DFT results

1. Cd3Hg2S2Se3 (space group No. 160): MACE-MPA-0+D3(BJ) (machine-learned potential) G_Hill 10.89 GPa, Hill-averaged Young's modulus 30.39 GPa, c11 68.04 GPa, c12 40.58 GPa, c13 36.71 GPa, c33 73.07 GPa
2. V2Co2Au (space group No. 127): MACE-MPA-0 (machine-learned potential) G_Hill 68.14 GPa, Hill-averaged Young's modulus 181.1 GPa, c11 270.1 GPa, c12 131.3 GPa, c13 126.8 GPa, c33 274.6 GPa
3. In3PSb2 (space group No. 164): PET-MAD-S 1.6 (machine-learned potential) G_Hill 23.16 GPa, Hill-averaged Young's modulus 61.25 GPa, c11 84.65 GPa, c12 39.75 GPa, c13 47.24 GPa, c33 79.87 GPa
4. YNi2Al2 (space group No. 139): PET-OMat-S (machine-learned potential) G_Hill 29.39 GPa, Hill-averaged Young's modulus 80.61 GPa, c11 141.8 GPa, c12 67.37 GPa, c13 97.48 GPa, c33 140.2 GPa